{"compound": "Nb2CoC2", "space_group": "I4/mmm", "method": "r2SCAN", "remark": "the magnetic order is undecided", "largest site-resolved magnetic moment [μ_B]": 1.23, "magnetization [T]": 0.00, "unsigned degree of spin polarisation at E_F [%]": 0.00, "energy advantage of parallel spin alignment over the best alternative arrangement [meV per magnetic atom]": -2.5}
{"compound": "PbCuO2", "space_group": "Imma", "method": "r2SCAN", "theoretical density [g cm⁻³]": 8.87, "formation energy ΔE_cp relative to the most competing phases [meV atom⁻¹]": 37, "cohesive energy E_c [eV/atom]": 4.07}
{"compound": "AlPO₄", "space_group": "P3₂, no. 145", "method": "r2SCAN", "shear modulus μ [GPa]": 14, "Young's modulus (Y) [GPa]": 36, "expt.": "AlPO4 (berlinite, P3121): shear modulus = 33 GPa (298 K, isotropic average, constant electric field)"}
{"compound": "Mn₃Ni₂Be₂₀Al₅", "space_group": "Cmc2₁, no. 36", "method": "r2SCAN", "magnetization M [Bohr magnetons per atom]": 0.00}
{"compound": "Ti₂NbB₆", "space_group": "P6/mmm, no. 191", "method": "r2SCAN", "shear modulus μ [GPa]": 252, "Young's modulus (Y) [GPa]": 577}
{"compound": "NiAu₂ZrO₄", "space_group": "P1̄, no. 2", "method": "r²SCAN+U", "theoretical density [g cm⁻³]": 9.44, "formation energy ΔE_cp relative to the most competing phases [meV atom⁻¹]": 99}
{"compound": "Li9Fe6V(PO4)8", "space_group": "Pm", "method": "HSE06", "remark": "the magnetic order is undecided", "largest site-resolved magnetic moment [μ_B]": 3.46, "magnetization [T]": 0.04, "energy advantage of parallel spin alignment over the best alternative arrangement [meV per magnetic atom]": -11}
{"compound": "Y3Cu4", "space_group": "Immm", "method": "MS2", "magnetization M [Bohr magnetons per atom]": 0.00}
{"compound": "Fe₃Rh₄In", "space_group": "P4/mmm, no. 123", "system": "double counting: fixed, bands: r2scan, kelvin: 600", "method": "r²SCAN+DMFT at 600 K with a fixed double counting, paramagnetic", "gap in the paramagnetic DMFT spectral function [eV]": 0.0, "largest long-lived local moment along one axis in paramagnetic DMFT [μ_B]": 2.86, "largest DMFT instantaneous on-site magnetic moment (z component) [μ_B]": 3.02}
{"compound": "Y₂Cu₂O₅", "space_group": "Pnma, no. 62", "method": "r²SCAN+U", "E(lowest collinear) − E(noncollinear) [meV per magnetic atom]": 0.0, "energy gain of noncollinear order at fixed geometry [meV per magnetic atom]": 0.0, "E(lowest coplanar or collinear) − E(noncoplanar) [meV per magnetic atom]": 0.0, "energy lowering from the trial's own spin structure to the most stable one found, whether collinear or non-collinear [meV per magnetic atom]": 0.0, "net moment per magnetic atom from an unconstrained noncollinear calculation [μ_B]": 0.00, "magnetization allowing for noncollinear spins [T]": 0.00}
{"compound": "LiAgBeSiS₄", "space_group": "Pc, no. 7", "method": "r²SCANh", "calculated minimum direct band gap [eV]": 4.38, "theoretical density [g cm⁻³]": 3.14}
{"compound": "V₂Si", "space_group": "I4/mcm, no. 140", "method": "r2SCAN", "theoretical density [g cm⁻³]": 5.49, "cohesive energy E_c [eV/atom]": 5.14, "electronic DOS g(E_F) [per eV per atom]": 0.824, "expt.": "V2Si (phase not stated): density = 5.48 g/cm³ (288 to 298 K)"}